DFT results

[GW (G₀W₀@r2SCAN)] GaInZnTe4 [No. 82]: theoretical E_g = 2.02 eV
[PET-OMat-S (machine-learned potential)] ordered InAl0.5Ga0.5BSb3 [No. 1]: incompressibility = 52 GPa
[HSE06] AlCoSi [No. 216]: theoretical E_g = 0.00 eV
[PBEsol] Zn3Pd2NiSc6 [No. 65]: longitudinal sound speed in the polycrystalline material = 5.196 km/s, transverse elastic wave velocity in the polycrystal = 2.738 km/s, elastic-constant Debye temperature T_D = 352.1 K
[optB88-vdW] MoN2F4 [No. 2], at a pressure of 4 GPa: average volume per atom = 13.3 Å³/atom
[vdW-DF-cx] PdSrH2 [No. 166] (remark: without LO-TO splitting): highest optical phonon frequency at Γ = 1826 cm⁻¹
[HSE06] chalcopyrite CuBSe2, uniaxially strained by +3% along [110]: theoretical E_g = 2.28 eV
[r2SCAN+SOC] NbO-type MoN: DOS within ~0.2 eV of E_F = 0.363 states/eV per atom